Calculated properties

K2GdScS4 (space group P2/m)
functional: Meep, on r²SCAN with the gap of HSE06
WGP extinction ratio at 193 nm: 45.3 dB
WGP transmittance at 193 nm: 28 %

CaSe2 (space group Pa-3), gap: HSE06, wavelength: 193, period: 100, width: 30, height: 150
functional: an index that was given by hand
remark: with an index that was given by hand
WGP extinction ratio at 193 nm: 37.1 dB
WGP transmittance at 193 nm: 27 %
index of refraction of the film at 193 nm: 2.33
film extinction coefficient at 193 nm: 1.04

GdScS3 (space group Pnma), gap: HSE06, wavelength: 193, period: 100, width: 30, height: 150
functional: an index that was given by hand
remark: with an index that was given by hand
WGP extinction ratio at 193 nm: 41.5 dB
WGP transmittance at 193 nm: 27 %
index of refraction of the film at 193 nm: 2.20
film extinction coefficient at 193 nm: 1.27

BiSb3O6 (space group P2_1), gap: HSE06, wavelength: 193, period: 100, width: 30, height: 150
functional: an index that was given by hand
remark: with an index that was given by hand
WGP extinction ratio at 193 nm: 49.9 dB
WGP transmittance at 193 nm: 27 %
index of refraction of the film at 193 nm: 2.24
film extinction coefficient at 193 nm: 1.19

Hf3CN (space group C2/m)
functional: Meep, on r²SCAN
WGP extinction ratio at 193 nm: 33.4 dB
WGP transmittance at 193 nm: 27 %

Zr4C3Cl2 (space group P-3m1), gap: HSE06, wavelength: 193, period: 100, width: 30, height: 150
functional: Meep, on r²SCAN
WGP extinction ratio at 193 nm: 36.6 dB
WGP transmittance at 193 nm: 27 %

HfGeS3 (space group Pnma)
functional: Meep, on r²SCAN with the gap of HSE06
WGP extinction ratio at 193 nm: 30.9 dB
WGP transmittance at 193 nm: 26 %

Al2Ti2TaNbO12 (space group Cm)
functional: Meep, on r²SCAN with the gap of HSE06
WGP extinction ratio at 193 nm: 42.3 dB
WGP transmittance at 193 nm: 27 %

LuYPt6 (space group Fm-3m)
functional: Meep, on r²SCAN
WGP extinction ratio at 193 nm: 16.1 dB
WGP transmittance at 193 nm: 29 %

CaSb2O4 (space group C2/m)
functional: Meep, on r²SCAN with the gap of HSE06
WGP extinction ratio at 193 nm: 38.1 dB
WGP transmittance at 193 nm: 29 %

GdTaON2 (space group Pna2_1)
functional: Meep, on r²SCAN with the gap of HSE06
WGP extinction ratio at 193 nm: 34.6 dB
WGP transmittance at 193 nm: 25 %

Ca3SnTe2Br4 (space group R3m)
functional: Meep, on r²SCAN with the gap of HSE06
WGP extinction ratio at 193 nm: 15.2 dB
WGP transmittance at 193 nm: 33 %

copper titanate (CuTiO3) (space group Ibca)
functional: Meep, on r²SCAN+U with the gap of HSE06
WGP extinction ratio at 193 nm: 40.8 dB
WGP transmittance at 193 nm: 28 %

SiSe2 (space group I-42d)
functional: Meep, on r²SCAN with the gap of HSE06
WGP extinction ratio at 193 nm: 26.8 dB
WGP transmittance at 193 nm: 32 %

Bi2OF4 (space group R-3m)
functional: Meep, on r²SCAN with the gap of HSE06
WGP extinction ratio at 193 nm: 24.0 dB
WGP transmittance at 193 nm: 32 %

2H-tin disulfide
functional: Meep, on r²SCAN with the gap of HSE06
WGP extinction ratio at 193 nm: 30.5 dB
WGP transmittance at 193 nm: 26 %

K8Ba4Y4Se11SI3Br (space group P2_1/m)
functional: Meep, on r²SCAN with the gap of HSE06
WGP extinction ratio at 193 nm: 45.2 dB
WGP transmittance at 193 nm: 27 %

GeNbSbO6 (space group P3)
functional: Meep, on r²SCAN+rVV10 with the gap of HSE06
WGP extinction ratio at 193 nm: 37.0 dB
WGP transmittance at 193 nm: 26 %

Ni2CrWO8 (space group Pmma)
functional: Meep, on r²SCAN with the gap of HSE06
WGP extinction ratio at 193 nm: 39.7 dB
WGP transmittance at 193 nm: 29 %

NaCa3Gd4Ti3Ta4NbO28 (space group P2/m)
functional: Meep, on r²SCAN with the gap of HSE06
WGP extinction ratio at 193 nm: 43.4 dB
WGP transmittance at 193 nm: 27 %

Ac2Ti2O7 (space group Cmc2_1), gap: G0W0, wavelength: 193, period: 100, width: 30, height: 150
functional: Meep, on r²SCAN with the gap of G0W0 from r²SCAN
WGP extinction ratio at 193 nm: 38.4 dB
WGP transmittance at 193 nm: 21 %

Ta4GeC3 (space group P6_3/mmc)
functional: Meep, on r²SCAN+rVV10
WGP extinction ratio at 193 nm: 25.6 dB
WGP transmittance at 193 nm: 29 %

Nd2WO6 (space group C2/c)
functional: Meep, on r²SCAN+U with the gap of HSE06
WGP extinction ratio at 193 nm: 24.4 dB
WGP transmittance at 193 nm: 32 %

SrTa2N4 (space group P63)
functional: Meep, on r²SCAN with the gap of HSE06
WGP extinction ratio at 193 nm: 50.5 dB
WGP transmittance at 193 nm: 27 %